Simulation summary

| compound | space group | system | method | classical capture barrier [eV] | acceptor-related emission peak energy [eV] |
|---|---|---|---|---|---|
| Y<sub>2</sub>Ba<sub>3</sub>O<sub>6</sub> | I4/mmm | N<sub>O</sub> | r2SCAN, against HSE06's band edges | 0.36 | 1.19 |
| CaAl2O4 | P21/c | N on O's site | r2SCAN, against HSE06's band edges | 0.74 | 1.98 |